DFT results

crystal; symmetry; functional; remark; ΔH_mix relative to CsPbCl3 (Pm-3m) and CsPbI3 (Pm-3m) [meV atom⁻¹]
CsPbI2Cl; P4/mmm; HSE06 hybrid DFT; doubtful: it includes the strain energy of another functional's geometry; 2.360